First-principles data

Calculations on ordered In0.125Ga0.5Al0.375N [Cm] (+1% uniaxial strain along [001]) with DFT-PBE yield a calculated band gap of 1.68 eV.
Calculations on L12 MnNi3 [Pm-3m] with SevenNet-0 (machine-learned potential) (remark: without LO-TO splitting) yield a top optical phonon of 272 cm⁻¹.
With DFT-PBEsol, we obtain for In2GaAlO6 [R3] (-1.5% uniaxial strain along [1-100]) a mean electron mass of 0.23 electron masses.
Calculations on Cd2As2O7 [C2/m] (on the lattice of Zn2As2O7) with DFT-PBEsol yield a mean electron mass of 0.31 electron masses.